First-principles data

Calculations on N diffusion along the coherent interface of Rh(111) with Ru(0001) (domain matching at 1:1 surface unit cells, 0° twist, Ru carrying strains of -0.6% and -0.6%) with DFT-r2SCAN (remark: this method missed its lab check; an idealized interface) yield a segregation energy from the energetically most favorable site in bulk rhodium (negative if exothermic) of -0.14 eV.

Calculations on B interface diffusion at the Rh(111) ∥ β-Si3N4(0001) CSL interface (25:3 surface unit cells, twist angle 30°, in-plane strain in Si3N4 of 2% and 2%) with DFT-PBEsol (remark: the same calculation in r2SCAN missed its lab check; an idealized interface) yield a segregation energy from the energetically most favorable site in bulk rhodium (negative if exothermic) of -0.87 eV.

With DFT-r2SCAN, we obtain for As diffusion along the Σ11 (113)[1-10] symmetric tilt grain boundary in fcc Rh (remark: this method missed its lab check) a segregation energy from the energetically most favorable site in bulk rhodium (negative if exothermic) of -0.48 eV.

Calculations on H diffusion along the coincidence interface of Rh(111) with bcc Ta(110) (domain matching at 6:5 surface unit cells, 19.5° twist, Ta carrying strains of -0.4% and -2.4%) with DFT-r2SCAN (remark: this method missed its lab check; an idealized interface; metastable, as the host can rebuild around the defect; the defect probably lies lower away from the interface) yield a segregation energy from the energetically most favorable site in bulk rhodium (negative if exothermic) of -0.15 eV.

With DFT-r2SCAN, we obtain for interface diffusion of N along the Rh(111)‖3C-SiC(111) coincidence interface (Si-terminated 3C-SiC) (4:3 surface unit cells, twist angle 30°, in-plane strain in SiC of 0.7% and 0.7%) (remark: this method missed its lab check; an idealized interface) a segregation energy from the energetically most favorable site in bulk rhodium (negative if exothermic) of -1.06 eV.

Calculations on Cl interface diffusion at the Rh(111) ∥ α-quartz SiO2(0001) CSL interface (O-terminated) (13:4 surface unit cells, twist angle 13.9°, in-plane strain in SiO2 of -1.5% and -1.5%) with DFT-PBEsol (remark: the same calculation in r2SCAN missed its lab check; an idealized interface; may depend on the cell's width; metastable, as the host can rebuild around the defect) yield a segregation energy from the energetically most favorable site in bulk rhodium (negative if exothermic) of -3.11 eV.

Calculations on H diffusion along the coincidence interface of Rh(111) with TiN(001) (16:11 surface unit cells, twist angle 4.3°, in-plane strain in TiN of 2.4% and -0.8%) with RPBE (remark: the same calculation in r2SCAN missed its lab check; an idealized interface) yield a segregation energy from the energetically most favorable site in bulk rhodium (negative if exothermic) of -0.23 eV.